First-principles data

PBEsol run on Rb2NaAuO [P4/mmm, #123] (remark: doubtful) finished: one-third of the trace of the high-frequency dielectric tensor = 4.987, mean long-wavelength refractive index = 2.233
r2SCAN run on SrCd2Ga2 [I4/mmm, #139] finished: ρλ along the c-axis = 11.38 10⁻¹⁶ Ω m²
r2SCAN run on BeCN2 [I-42d, #122] (remark: without LO-TO splitting) finished: maximum zone-center phonon frequency (no LO-TO splitting) = 2197 cm^-1
PBEsol run on sodium hydrosulfide [P2_1/m, #11] finished: static dielectric constant ε0 = 8
PBEsol run on LaAu3Cu2 [P6/mmm] finished: elastic modulus C33 = 184.2 GPa, elastic modulus C44 = 40.88 GPa, ħω_p (directional average) = 5.168 eV, ωp (basal plane) = 4.100 eV, ħω_p,c = 6.820 eV, orientationally averaged ρλ figure of merit = 11.16 10⁻¹⁶ Ω m²
r2SCAN run on Hg3Zn3Se4Te2 [Cm], at 1 GPa finished: minimum optical phonon frequency ω_min at the Γ point (imaginary modes negative) = 15.55 cm^-1
PBEsol run on Cs2MgC2O6 [R-3m, #166] (remark: doubtful: it relaxed to a cell whose proportions differ from the given one's by over 8%) finished: ΔEf = -1.9 eV per atom
r2SCAN run on SrRh2As2 [I4/mmm, #139] finished: V/N = 20 Å³/atom